Computed values

W (space group Pm-3n) was studied in MS1 (remark: doubtful), where its DOS within ~0.2 eV of E_F equals 0.341 states/eV per atom.

GaAlBAs3 (space group Cm) (on the lattice of GaAlBP3) was studied in M06-SX, where its computed direct band gap equals 1.625 eV.

Mg2Cd3ZnS6 (space group P2/m) was studied in SevenNet-0 (machine-learned potential), where its incompressibility equals 44 GPa.

AuNa₂AsS₄ (space group Pmn2₁) was studied in r²SCAN, where its harmonic mean of the directional hole effective masses equals 1.112 mₑ.

Fe₅CoNi₆ (space group Cmmm) was studied in PET-OMat-S (machine-learned potential), where its G_H equals 85.72 GPa, its isotropic Young's modulus in the Voigt–Reuss–Hill (VRH) scheme equals 221.3 GPa, its Hill-averaged Poisson ratio equals 0.291, its speed of sound (longitudinal, polycrystalline) equals 5.824 km s⁻¹, its shear sound speed (polycrystalline) equals 3.162 km s⁻¹ and its Debye temperature derived from elastic moduli equals 470.3 K.

Within SOGGA, KAlTe₂ (space group P4₂/m) ((001) in-plane biaxial strain of +3%, no out-of-plane cell relaxation) is found to have a m_e* of 0.73 mₑ.

Mn₂Fe₃Pt₂Ni (space group Pmm2) (pressure: 9 GPa) was studied in PBEsol+DMFT (remark: not the ground state), where its largest paramagnetic-state d-shell local moment at long times equals 3.537 μ_B and its maximum equal-time d-shell moment equals 3.710 μ_B.

AuAlSe₂ (space group R3m) was studied in r²SCAN, where its E_form equals -0.4 eV/atom.